Crystal & Symmetry & Case & Functional & Remark & Result \\
\hline
La3Ir3O11 & Pn-3 & - & r²SCAN & the magnetic order is undecided & largest atomic moment 0.44 μB; magnetisation 0.03 T; size of the spin polarisation at Fermi level 41 %; lead of parallel spins over the best other order -12 meV per magnetic atom \\
Sc$_4$S$_3$ & Cmmm & (201)-oriented surface & r²SCAN+rVV10 & - & surface energy 0.89 J/m2 \\
Ni$_3$B & Pnma & (120)-oriented surface, spin-restricted & r²SCAN+rVV10 & - & surface energy 3.09 J/m2 \\
NaSbSe$_2$ & R-3m & (21-34)-oriented surface & r²SCAN+rVV10 & - & surface energy 0.35 J/m2 \\
YbIn2 & P63/mmc & (10-11) surface & r²SCAN+rVV10 & - & surface energy 1.11 J/m2 \\
Ce2FeIr3 & R-3m & neutral Fe vacancy & r²SCAN & - & change of the net moment by a vacancy -3.27 μB \\
tetragonal CdP$_2$ & - & gallium substitutional on phosphorus & the study of a defect (r²SCAN, against HSE06's band edges) & - & defect's formation energy in mid-gap, under the growth that favours it 1.86 eV; defect's formation energy in mid-gap on its cheapest site, under the growth that favours it 1.86 eV \\
Pd$_2$Te$_3$ & R-3m & - & r²SCAN+rVV10 & - & shear modulus 28 GPa; Young's modulus 74 GPa \\
Mg$_2$AuAlS$_4$ & I-42m & - & HSE06 & - & calculated least direct gap 2.98 eV; calculated band gap with spin-orbit coupling 2.65 eV; density 3.83 g/cm³; energy above competing phases 61 meV/atom \\
BaZnF$_4$ & Cmc2$_1$ & - & HSE06 & - & calculated least direct gap 7.16 eV \\
Sn$_3$SbAs$_2$ & P-3m1 & - & r²SCAN+rVV10 & - & volume 25.1 Å³/atom \\
PbGe$_4$Te$_4$Se & R3m & - & the study of doping limits (r²SCAN, against HSE06's band edges) & - & n-type doping limit below the conduction-band bottom 0.71 eV; p-type doping limit above the valence-band top -0.22 eV \\